Formula & System & Method & Remark & E$_B$(W 4f7/2) (E$_F$ = 0, calibrated to one experimental line) [eV] & W 4f7/2 CLS relative to the substrate component [eV] & Initial-state W 4f7/2 chemical shift referenced to the substrate signal [eV] & Screening component of the substrate-referenced tungsten 4f7/2 binding-energy shift [eV] \\
\hline
clean W(110) surface & surface W atom (bonded to 10 W, and to O and Cu of the adsorbate; level with the adsorbate-free surface's top heavy atom) beside the adsorbed product of the step Cu(acac)2 → Cu(acac)* + acac*, θ = 0.88 nm⁻² & r2SCAN ΔSCF on r2SCAN+rVV10 geometries & its lab check passed, but had no case like this; the product may have lower forms & 31.33 & -0.06 & 0.03 & -0.09 \\